First-principles data

At the HSE12s level, AlSb2Se in P-1, #2 (in the InSb2Se lattice) shows a theoretical band gap of 0.92 eV.

According to HSE, MgBeZn2O4 in I-42m, #121 has a theoretical band gap of 3.93 eV.

According to r²SCAN, IrPtGe2Si2 in R-3m, #166 (+2.4% biaxial strain in (0001), no Poisson relaxation) has a theoretical band gap of 0.00 eV.

At the HSE level, Cs3RhF6 in C2/m, #12 (uniaxially strained by +1% along [010]) shows a theoretical band gap of 4.67 eV.